At the PBEsol+D3(BJ) level, SnCaGe3O9 (space group C2) (remark: doubtful: it includes the strain energy of another functional's geometry) shows an enthalpy of mixing ΔH_mix from the C2 end members CaGe4O9 and CaSn4O9 of -18.93 meV/atom.